pristine (111) facet of Al, ordered monolayer of the sulfonic acid C8H18O3S (R-SO3H → RSO3* + ½ H2, R = octyl), 4.84 molecules/nm², 1 per cell; optB88-vdW on rev-vdW-DF2 geometries (remark: this kind of calculation missed its lab check; such changes were mostly too negative; noisy by about 0.05 eV; a thicker slab binds a little more weakly); coating-induced work function change -1.92 eV